{"formula": "Mg4ScRh5", "sg": "P4/mmm", "xc": "DFT (PBEsol)", "elastic constant C44 [GPa]": 73.63, "Poisson's ratio (Hill average)": 0.287, "longitudinal speed of sound in a polycrystal [km/s]": 5.470, "transverse speed of sound in a polycrystal [km/s]": 2.987, "elastic Debye temperature [K]": 402.7}
{"formula": "NiCu2Al intermetallic", "sg": "I-4m2", "xc": "MACE-MPA-0 (machine-learned potential)", "elastic constant C44 [GPa]": 106.9, "Poisson's ratio (Hill average)": 0.323, "longitudinal speed of sound in a polycrystal [km/s]": 5.504, "transverse speed of sound in a polycrystal [km/s]": 2.812, "elastic Debye temperature [K]": 409.9}
{"formula": "BaIrRh2In4 intermetallic", "sg": "R-3m", "xc": "PET-OMat-S (machine-learned potential)", "elastic constant C44 [GPa]": 32.91, "Poisson's ratio (Hill average)": 0.269, "longitudinal speed of sound in a polycrystal [km/s]": 3.525, "transverse speed of sound in a polycrystal [km/s]": 1.983, "elastic Debye temperature [K]": 230.6}
{"formula": "Ba3SrPt3 intermetallic", "sg": "R-3", "xc": "PET-OMat-S (machine-learned potential)", "elastic constant C44 [GPa]": 12.56, "Poisson's ratio (Hill average)": 0.311, "longitudinal speed of sound in a polycrystal [km/s]": 2.475, "transverse speed of sound in a polycrystal [km/s]": 1.295, "elastic Debye temperature [K]": 131.5}
{"formula": "molybdenum ruthenium nitride (Mo3RuN4)", "sg": "P-6m2", "xc": "PET-OMat-S (machine-learned potential)", "elastic constant C44 [GPa]": 109.8, "Poisson's ratio (Hill average)": 0.308}
{"formula": "strontium silver sulfide (SrAg2S2)", "sg": "P-3m1", "xc": "PET-MAD-S 1.6 (machine-learned potential)", "elastic constant C44 [GPa]": 18.84, "Poisson's ratio (Hill average)": 0.329, "longitudinal speed of sound in a polycrystal [km/s]": 3.959, "transverse speed of sound in a polycrystal [km/s]": 1.997, "elastic Debye temperature [K]": 236.4}
{"formula": "SrBe2P2", "sg": "I4/mmm", "xc": "PET-MAD-S 1.6+D3(BJ) (machine-learned potential)", "elastic constant C44 [GPa]": 38.16, "Poisson's ratio (Hill average)": 0.227, "longitudinal speed of sound in a polycrystal [km/s]": 6.476, "transverse speed of sound in a polycrystal [km/s]": 3.850, "elastic Debye temperature [K]": 497.6}
{"formula": "Ta5Nb2Co6 intermetallic", "sg": "R-3m", "xc": "MACE-MPA-0 (machine-learned potential)", "elastic constant C44 [GPa]": 65.85, "Poisson's ratio (Hill average)": 0.341, "longitudinal speed of sound in a polycrystal [km/s]": 5.222, "transverse speed of sound in a polycrystal [km/s]": 2.565, "elastic Debye temperature [K]": 352.1}
{"formula": "Ga5N2P2Sb", "sg": "R3m", "xc": "PET-MAD-S 1.6 (machine-learned potential)", "elastic constant C44 [GPa]": 48.61, "Poisson's ratio (Hill average)": 0.279, "longitudinal speed of sound in a polycrystal [km/s]": 5.381, "transverse speed of sound in a polycrystal [km/s]": 2.981, "elastic Debye temperature [K]": 377.9}
{"formula": "vanadium zinc nitride (V2ZnN)", "sg": "R-3m", "xc": "PET-OMat-S (machine-learned potential)", "elastic constant C44 [GPa]": 71.86, "Poisson's ratio (Hill average)": 0.262, "longitudinal speed of sound in a polycrystal [km/s]": 6.229, "transverse speed of sound in a polycrystal [km/s]": 3.535, "elastic Debye temperature [K]": 513.0}
{"formula": "MgHfN2", "sg": "R-3m", "xc": "r2SCAN meta-GGA", "elastic constant C44 [GPa]": 109.6, "Poisson's ratio (Hill average)": 0.207, "longitudinal speed of sound in a polycrystal [km/s]": 6.807, "transverse speed of sound in a polycrystal [km/s]": 4.136, "elastic Debye temperature [K]": 609.5}
{"formula": "MoRuAl intermetallic", "sg": "I4mm", "xc": "PET-OMat-S (machine-learned potential)", "elastic constant C44 [GPa]": 145.6, "Poisson's ratio (Hill average)": 0.268, "longitudinal speed of sound in a polycrystal [km/s]": 6.523, "transverse speed of sound in a polycrystal [km/s]": 3.671, "elastic Debye temperature [K]": 499.8}
{"formula": "Zr4CoPt intermetallic", "sg": "P4/mcc", "xc": "EAM (force field)", "elastic constant C44 [GPa]": 40.74, "Poisson's ratio (Hill average)": 0.397, "longitudinal speed of sound in a polycrystal [km/s]": 4.379, "transverse speed of sound in a polycrystal [km/s]": 1.808, "elastic Debye temperature [K]": 226.1}
{"formula": "beryllium cadmium zinc telluride (Be4CdZn3Te8)", "sg": "P3m1", "xc": "SevenNet-l3i5 (machine-learned potential)", "elastic constant C44 [GPa]": 15.74, "Poisson's ratio (Hill average)": 0.305}
{"formula": "Mg2ScZn intermetallic", "sg": "P4mm", "xc": "MACE-MPA-0 (machine-learned potential)", "elastic constant C44 [GPa]": 44.56, "Poisson's ratio (Hill average)": 0.265, "longitudinal speed of sound in a polycrystal [km/s]": 4.979, "transverse speed of sound in a polycrystal [km/s]": 2.817, "elastic Debye temperature [K]": 340.9}
{"formula": "Zr5Zn4Ga intermetallic", "sg": "P4/mmm", "xc": "PET-MAD-S 1.6 (machine-learned potential)", "elastic constant C44 [GPa]": 56.62, "Poisson's ratio (Hill average)": 0.378, "longitudinal speed of sound in a polycrystal [km/s]": 4.480, "transverse speed of sound in a polycrystal [km/s]": 1.982, "elastic Debye temperature [K]": 252.2}